Computed values

Calculations on an isolated pair of neutral Os and Tl atoms (lowest electronic state found, spin-unrestricted) with scalar-relativistic r2SCAN yield a ⟨S²⟩ value at R = 1.6 Å of 0.83, a ⟨S²⟩ value at R = 1.8 Å of 1.26, a ⟨S²⟩ value at R = 2 Å of 3.80, a ⟨S²⟩ value at R = 2.2 Å of 3.79 and a ⟨S²⟩ value at R = 2.4 Å of 3.80.